formula, symmetry, functional, rigidity modulus [GPa], Young's modulus [GPa]
monoclinic ThBaN4, C2, PBEsol, 39, 105
orthorhombic Co2Fe9VSi4, Cmmm, r2SCAN, 86, 223
rhombohedral Ga4ZnP4S, R3m, r²SCAN+rVV10, 53, 132
hexagonal CuNiSi, P63/mmc, r2SCAN, 60, 163